First-principles data

* monoclinic HfO2 (space group P21/c), Sc on Hf's site next to Sc on Hf's site, charge -1, spin 1/2, about C1 symmetry, nucleus: O with 2 Hf at 2.03 to 2.11 Å and 1 Sc at 2.06 Å, 2.81 Å from the atom with the most spin: r2SCAN on HSE06 geometries (remark: this charge is never the stable one; in a test radical the isotropic part was over 25% off the all-electron value) ¹⁷O A_iso -10.3 MHz, anisotropic part b of the ¹⁷O hyperfine interaction (A∥ = a_iso + 2b) -9.52 MHz
* HfZrO4 (space group Pc), Mg on Hf's site next to Ta on Hf's site, polar orthorhombic phase, Hf and Zr in alternate (001) planes, charge 0, spin 1/2, about C1 symmetry, nucleus: O with 2 Zr at 2.05 to 2.13 Å and 1 Hf at 2.15 Å, 2.8 Å from the atom with the most spin: hybrid DFT (HSE06) ¹⁷O A_iso -5.14 MHz, anisotropic part b of the ¹⁷O hyperfine interaction (A∥ = a_iso + 2b) -3.98 MHz, eQV_zz/h at the ¹⁷O nucleus 2.17 MHz, EFG asymmetry parameter η 0.76, net unpaired spin inside the atomic Voronoi polyhedron 0.020 electrons, PAW-sphere s spin population of the atom 0.001 electrons
* monoclinic ZrO2 (space group P21/c), Tc on Zr's site, charge 0, spin 3/2, about C1 symmetry, nucleus: O with 3 Zr at 2.08 to 2.16 Å, 2.77 Å from the atom with the most spin: hybrid DFT (HSE06) ¹⁷O A_iso -5.99 MHz, anisotropic part b of the ¹⁷O hyperfine interaction (A∥ = a_iso + 2b) -1.72 MHz, eQV_zz/h at the ¹⁷O nucleus 1.70 MHz, EFG asymmetry parameter η 0.39, net unpaired spin inside the atomic Voronoi polyhedron 0.033 electrons, PAW-sphere s spin population of the atom 0.002 electrons
* β-gallium(III) oxide (space group C2/m, no. 12), Li replacing Ga, charge 0, spin 1, on the Ga site with 4 O at a mean 1.84 Å, about C1 symmetry, nucleus: O with 3 Ga at 1.85 to 2.00 Å, 4.93 Å from the atom with the most spin: PBEsol on HSE06 geometries ¹⁷O A_iso -11.3 MHz, anisotropic part b of the ¹⁷O hyperfine interaction (A∥ = a_iso + 2b) -15.0 MHz, eQV_zz/h at the ¹⁷O nucleus 2.45 MHz, net unpaired spin inside the atomic Voronoi polyhedron 0.185 electrons
* cubic yttria (space group Ia-3, no. 206), defect pair of Al replacing Y and a vacant O site, charge -1, spin 1/2, on the Y site with 6 O at a mean 2.28 Å, about C1 symmetry, nucleus: O with 4 Y at 2.25 to 2.34 Å, 4.35 Å from the atom with the most spin: DD-PBE0 on HSE06 geometries ¹⁷O A_iso -7.14 MHz, anisotropic part b of the ¹⁷O hyperfine interaction (A∥ = a_iso + 2b) -1.38 MHz, eQV_zz/h at the ¹⁷O nucleus -0.84 MHz, net unpaired spin inside the atomic Voronoi polyhedron 0.027 electrons
* HfSiO4 (space group I41/amd), B on Si's site next to interstitial H, charge +1, spin 1/2, about C1 symmetry, nucleus: O with 1 B at 1.55 Å and 2 Hf at 2.33 to 2.46 Å, with the most spin: DD-PBE0 on HSE06 geometries ¹⁷O A_iso -57.2 MHz, anisotropic part b of the ¹⁷O hyperfine interaction (A∥ = a_iso + 2b) -129 MHz, eQV_zz/h at the ¹⁷O nucleus -13.4 MHz, net unpaired spin inside the atomic Voronoi polyhedron 0.857 electrons
* zircon-type ZrSiO4, defect pair of F replacing O and La replacing Zr, charge -1, spin 1/2, about Cs symmetry, nucleus: O with 1 Si at 1.60 Å, 1 Zr at 2.19 Å and 1 La at 2.32 Å, 2.19 Å from the atom with the most spin: DD-PBE0 on HSE06 geometries (remark: this charge is never the stable one) ¹⁷O A_iso 2.23 MHz, anisotropic part b of the ¹⁷O hyperfine interaction (A∥ = a_iso + 2b) -0.60 MHz, eQV_zz/h at the ¹⁷O nucleus -2.88 MHz, net unpaired spin inside the atomic Voronoi polyhedron 0.010 electrons
* alpha-aluminum oxide (space group R-3c, no. 167), defect pair of Ga replacing Al and interstitial Cu, charge 0, spin 1/2, about C3 symmetry, nucleus: O with 3 Al at 1.80 to 1.90 Å and 1 Cu at 2.16 Å, 2.31 Å from the atom with the most spin, mean of 3 alike: hybrid DFT (HSE06) (remark: this charge is never the stable one) ¹⁷O A_iso -145 MHz, anisotropic part b of the ¹⁷O hyperfine interaction (A∥ = a_iso + 2b) -17.6 MHz, eQV_zz/h at the ¹⁷O nucleus -2.05 MHz, EFG asymmetry parameter η 0.87, net unpaired spin inside the atomic Voronoi polyhedron 0.112 electrons, PAW-sphere s spin population of the atom 0.016 electrons
* α-quartz SiO2 (space group P3221), Zr on Si's site next to interstitial Cu, charge +2, spin 1/2, about C1 symmetry, nucleus: O with 2 Si at 1.62 to 1.65 Å, 2.62 Å from the atom with the most spin: PBEsol on HSE06 geometries ¹⁷O A_iso -11.9 MHz, anisotropic part b of the ¹⁷O hyperfine interaction (A∥ = a_iso + 2b) -4.03 MHz, eQV_zz/h at the ¹⁷O nucleus -4.63 MHz, net unpaired spin inside the atomic Voronoi polyhedron 0.023 electrons
* anatase titania, Mn replacing Ti, charge +1, spin 2, about Cs symmetry, nucleus: O with 1 Mn at 1.94 Å and 2 Ti at 2.10 to 2.32 Å, 1.94 Å from the atom with the most spin: DD-PBE0 on HSE06 geometries (remark: a lower, rearranged state exists; a state with opposed spins is lower; the ground state is unsure) ¹⁷O A_iso -11.8 MHz, anisotropic part b of the ¹⁷O hyperfine interaction (A∥ = a_iso + 2b) -30.5 MHz, eQV_zz/h at the ¹⁷O nucleus -12.2 MHz, net unpaired spin inside the atomic Voronoi polyhedron 0.831 electrons
* tetragonal SrTiO3 (space group I4/mcm), Tc on Ti's site, charge 0, spin 3/2, about C1 symmetry, nucleus: O with 1 Ti at 1.90 Å, 1 Tc at 2.00 Å and 2 Sr at 2.67 to 2.72 Å, 2.0 Å from the atom with the most spin: DD-PBE0 on HSE06 geometries (remark: some of the distortion may be the host's own) ¹⁷O A_iso 0.88 MHz, anisotropic part b of the ¹⁷O hyperfine interaction (A∥ = a_iso + 2b) 1.80 MHz, eQV_zz/h at the ¹⁷O nucleus -2.49 MHz, net unpaired spin inside the atomic Voronoi polyhedron 0.080 electrons
* rutile GeO2 (space group P42/mnm), W on Ge's site, charge +1, spin 1/2, about D2h symmetry, nucleus: O with 3 Ge at 1.85 to 1.92 Å, 4.51 Å from the atom with the most spin, mean of 4 alike: hybrid DFT (HSE06) ¹⁷O A_iso -1.37 MHz, anisotropic part b of the ¹⁷O hyperfine interaction (A∥ = a_iso + 2b) -0.51 MHz, eQV_zz/h at the ¹⁷O nucleus 7.89 MHz, EFG asymmetry parameter η 0.12, net unpaired spin inside the atomic Voronoi polyhedron 0.002 electrons, local p-channel spin population (PAW-sphere projection) 0.002 electrons
* zinc(II) oxide, defect pair of Cu replacing Zn and Na replacing Zn, charge 0, spin 1, about Cs symmetry, nucleus: O with 1 Cu at 1.89 Å and 3 Zn at 2.02 to 2.04 Å, 1.89 Å from the atom with the most spin, mean of 2 alike: hybrid DFT (HSE06) ¹⁷O A_iso -24.6 MHz, anisotropic part b of the ¹⁷O hyperfine interaction (A∥ = a_iso + 2b) -18.9 MHz, eQV_zz/h at the ¹⁷O nucleus -4.61 MHz, EFG asymmetry parameter η 0.12, net unpaired spin inside the atomic Voronoi polyhedron 0.245 electrons, PAW-sphere s spin population of the atom 0.008 electrons
* hexagonal lanthana, defect pair of Y replacing La and a vacant O site, charge +1, spin 1/2, on the O site with 6 La at a mean 2.73 Å, about Cs symmetry, nucleus: O with 1 Y at 2.26 Å and 3 La at 2.37 to 2.50 Å, 3.65 Å from the atom with the most spin, mean of 2 alike: PBEsol on HSE06 geometries ¹⁷O A_iso -4.84 MHz, anisotropic part b of the ¹⁷O hyperfine interaction (A∥ = a_iso + 2b) -1.14 MHz, eQV_zz/h at the ¹⁷O nucleus -0.80 MHz, net unpaired spin inside the atomic Voronoi polyhedron 0.041 electrons